Computed values

formula; space group; case; functional; remark; result
Zn7GaCrSn3ON11; Pmn21; (130) surface, no spin; r²SCAN; may be polar; surface energy 1.3 J/m2
MnFeB3; Cmcm; -; r²SCAN; -; volume 8 Å³/atom
PtBe5; F-43m; -; r²SCAN; -; volume 9 Å³/atom
Ruddlesden-Popper Sr3Hf2O7; Cmc21; -; r²SCAN; -; static permittivity 25